Computed values

| Crystal | Case | Method | Remark | Segregation energy from the same sort of site in bulk CoSi2 (negative if bound) (most stable site) [eV] |
|---|---|---|---|---|
| S substituting for Co at the Σ9 (221)[1-10] symmetric tilt grain boundary in fluorite CoSi2 | 0.79 solutes per nm² of boundary | PBEsol | not checked against measurements; the solute's site lies off the boundary plane | -0.03 |